DFT results

Co₃HSi₆ in P3̄m1 by r²SCAN -> formation energy -0.29 eV/atom